Calculated properties

crystal & case & theory & remark & result \\
\hline
OH-terminated α-cristobalite SiO2(101) with 4.9 single Si-OH groups per nm² & band of the symmetric C-H stretch of CH2 bonded to C and O (the higher in wavenumber of 2 such; one mode per cell) at the reacting site after the step O-HfCl3* + glycol → O-HfCl2(OCH2CH2OH)* + HCl (earlier: HfCl4 binds at O-H and loses Cl as HCl), 1.6 nm² per periodic cell & r²SCAN+rVV10 & such values missed their lab check in r2SCAN+rVV10; the product may have lower forms & harmonic frequency 3029 cm⁻¹; anharmonic frequency (Morse estimate) 2898 cm⁻¹; ν̃_harm with H replaced by ²H 2202 cm⁻¹ \\
H-terminated Si(110) (apart from the reaction site) & gain peak (mostly the Si-H stretch of SiH bonded to Ge and two Si) in the infrared difference spectrum (after less before, reacting groups only, field normal to the surface, 20 cm-1 line width) of the step GeH4(g) → GeH3* + H* (at two bonded surface atoms (bare Ge and bare Ge)), 1.3 nm² per periodic cell & r²SCAN+rVV10 & the product may have lower forms & harmonic frequency 2150 cm⁻¹ \\
hydroxylated monoclinic HfO2(001) (bridging OH density 7.6 nm⁻²) & band of the antisymmetric Hf-O stretch of O bonded to three Hf (mixed with the bend of OH bonded to two Hf; the highest in wavenumber of 3 such; one mode per cell) at the reacting site after the step O-H* + O-HfCl3* → (O)2HfCl2* + HCl (earlier: HfCl4 binds at O-H and loses Cl as HCl; one surface proton had also moved), 1.1 nm² per periodic cell & r²SCAN+rVV10 & such values missed their lab check in r2SCAN+rVV10; the product may have lower forms & harmonic frequency 756 cm⁻¹; ν̃_harm with H replaced by ²H 749 cm⁻¹ \\
β-Si3N4(0001) with 6.0 NH2/nm² and 6.0 NH/nm² & band of the N-H stretch of weakly hydrogen-bonded NH bonded to two Si (one mode per cell) at the reacting site after the step Ru(dmbd)(CO)3 → Ru(dmbd)(CO)2* + CO (dmbd = 2,3-dimethylbutadiene), 1.5 nm² per periodic cell & r²SCAN+rVV10 & such values missed their lab check in r2SCAN+rVV10; the product may have lower forms & harmonic frequency 3453 cm⁻¹; ν̃_harm with H replaced by ²H 2523 cm⁻¹ \\
p(2×2)-O on Ru(0001) at a quarter monolayer in hcp hollows & band of the antisymmetric Ru-C stretch of CH bonded to two C and Ru (mixed with the skeletal bend at CH bonded to two C and Ru; the higher in wavenumber of 2 such; one mode per cell) at the reacting site after the step RuCp2 → C10H9Ru* + H* (RuCp2 dissociates at a C-H bond of a ring), 1.0 nm² per periodic cell & PBEsol & such values missed their lab check in r2SCAN+rVV10; the product may have lower forms & harmonic frequency 469 cm⁻¹ \\